According to r²SCAN+D3(BJ), Nb₇AlB₆ in #2 (near configuration) (remark: doubtful: it includes the strain energy of another functional's geometry) has a pair binding energy (negative = bound) of -0.105 eV.
At the GGA-PBEsol level, ScTa₅Nb₁₀C₈ in #8 (two widely spaced dopants) (remark: doubtful) shows a pair binding energy (negative = bound) of 0.024 eV.
At the optB88-vdW level, Ir₄NbSn₇ in #71 (near configuration) (remark: doubtful: it includes the strain energy of another functional's geometry) shows a pair binding energy (negative = bound) of 0.091 eV.
At the GGA-PBEsol level, Ti₁₂Al₄C₇P in #164 (middle pair) (remark: doubtful) shows a pair binding energy (negative = bound) of 0.315 eV.